CsLaW2O8 in R-3 by r2SCAN → total magnetic moment per atom 0.0 μB/atom